DFT results

With r²SCAN+rVV10//rev-vdW-DF2, we obtain for *MoO2(CH3)Cl + *H → *MoO2Cl + *CH4 on Mo(111) (remark: this method puts whole depositions too far uphill) a reaction energy at infinite separation of the adsorbed species of 0.11 eV.